First-principles data

DFT-PBE run on YSc2N3 (Immm), (001) surface, 4.9 Å film finished: electron work function = 3.48 eV
BLYP run on (10-11)-oriented α-Ti2O3 surface, 6.3 Å thick layer finished: electron work function = 3.33 eV [measured: Ti2O3 (R-3c): work function = 3.9 eV (single crystal, (10-12) face, UHV cleaved)]
DFT (r2SCAN) run on HfTa2Si6 (C222), (001) surface, 6.6 Å film finished: electron work function = 4.11 eV
DFT (r2SCAN) run on (001)-oriented orthorhombic Al2Ga surface (Immm, orthorhombic), 17.4 Å thick layer finished: electron work function = 4.25 eV
DFT-PBE run on (11-20)-oriented rhombohedral Sn2HfCdAu2 surface (R3m, rhombohedral), 6.9 Å thick layer finished: electron work function = 4.36 eV
PW91 run on (110)-oriented orthorhombic AlGaMn2 surface (Pmmm, orthorhombic), 10.9 Å thick layer finished: electron work function = 4.42 eV
DFT-PBE run on Rh3Si2, (0001) film, ca. 10 Å thick, outermost rhodium exchanged for platinum finished: electron work function = 4.76 eV
AM05 run on (11-20)-oriented rhombohedral MoNaSO surface (R3m, rhombohedral), 7.6 Å thick layer finished: electron work function = 2.43 eV
DFT-PBE run on (010)-oriented orthorhombic Nb2TaCN2 surface (Immm, orthorhombic), 6.6 Å thick layer finished: electron work function = 3.28 eV
DFT-PBEsol run on (100)-oriented monoclinic ZrHf5N6 surface (C2/m, monoclinic), 14.5 Å thick layer finished: electron work function = 3.15 eV
rev-vdW-DF2 run on (001)-oriented tetragonal CuMgAs surface (P4/nmm, tetragonal), 6.2 Å thick layer finished: electron work function = 3.54 eV
DFT (r2SCAN) run on (010)-oriented orthorhombic MoW3 surface (Cmmm, orthorhombic), 8.9 Å thick layer finished: electron work function = 4.80 eV
PBE+D3 run on Hg2In (I4/mmm), (100) surface, 9.2 Å film finished: electron work function = 4.03 eV
DFT (r2SCAN) run on Cd3S2Te (P-3m1), (11-20) surface, 6.0 Å film finished: electron work function = 5.01 eV
DFT-PBEsol run on (100)-oriented orthorhombic Al2Cd surface (Immm, orthorhombic), 4.3 Å thick layer finished: electron work function = 4.33 eV
rev-vdW-DF2 run on monoclinic ReMoS4 (Pm, monoclinic), sheet, 1-layer finished: electron work function = 4.66 eV
DFT-PBEsol run on (110)-oriented tetragonal AgCo2 surface (I4/mmm, tetragonal), 7.5 Å thick layer finished: electron work function = 4.64 eV
DFT-PBEsol run on (11-20)-oriented rhombohedral PdCo surface (R-3m, rhombohedral), 8.0 Å thick layer finished: electron work function = 4.65 eV
DFT-PBEsol run on (11-20)-oriented trigonal MoSiC2 surface (P3m1, trigonal), 6.2 Å thick layer finished: electron work function = 4.60 eV
DFT (r2SCAN) run on (001)-oriented monoclinic FeNi surface (C2/m, monoclinic), 12.8 Å thick layer finished: electron work function = 4.16 eV
r2SCAN+rVV10 run on (11-20)-oriented rhombohedral NbHfCN surface (R3m, rhombohedral), 9.4 Å thick layer finished: electron work function = 3.30 eV
DFT (r2SCAN) run on Si3C2Sn (P3m1), (11-20) surface, 5.3 Å film finished: electron work function = 4.81 eV
DFT-PBE run on (101)-oriented CuAl2-type In2Ag surface, 8.9 Å thick layer finished: electron work function = 3.92 eV
DFT-PBEsol run on (100)-oriented monoclinic Cu3InO2 surface (P2, monoclinic), 13.6 Å thick layer finished: electron work function = 4.11 eV
DFT (LDA) run on monoclinic YCI (C2/m, monoclinic), sheet, 1-layer finished: electron work function = 4.68 eV
r2SCAN+D3(BJ) run on trigonal ZnMgAsCl (P3m1, trigonal), sheet, 3L (remark: doubtful) finished: electron work function = 2.31 eV
optB86b-vdW run on naquite (FeSi), (001) slab, 4.4 Å thick layer (remark: doubtful) finished: electron work function = 4.83 eV
DFT-PBE run on (100)-oriented tetragonal MoGeSi surface (I4mm, tetragonal), 6.6 Å thick layer finished: electron work function = 4.62 eV
DFT-PBE run on (010)-oriented Ga-I surface, 11.6 Å thick layer finished: electron work function = 4.36 eV [measured: Ga (Cmce): work function = 4.1 eV]
DFT-PBE run on SnO, As substituting for O in a sheet, 25% As (remark: doubtful) finished: electron work function = 3.69 eV
DFT-PBE run on (110)-oriented tetragonal Co3Fe surface (P4/mmm, tetragonal), 3.5 Å thick layer finished: electron work function = 4.56 eV
DFT-PBE run on ReWO4, sheet finished: electron work function = 5.03 eV